Computed values

Compound; System; Functional; Remark; Bader charge of the Ga atom [e]; Total Bader charge of the ligands [e]; Outward displacement of the Ga atom [Å]; Length of the Ga atom's shortest bond to the surface [Å]; Number of the Ga atom's remaining bonds to the surface
GaF3(01-12) at its sixfold site; top Ga atom (originally bonded to 6 F) carrying 2 Cl (the surface has 2 F fewer), 2.01 nm² cell; r2SCAN+rVV10; a state may be metastable; 2.05; -1.06; -0.05; 1.89; 4
surface-fluorinated β-Ga2O3(010), 11.6 F nm⁻²; top Ga atom (originally bonded to 3 F and 2 O) carrying 1 NMe3, 1.37 nm² slab cell; r2SCAN+rVV10; the surface is metastable, as it has a lower form; 2.02; 0.26; 0.27; 1.90; 5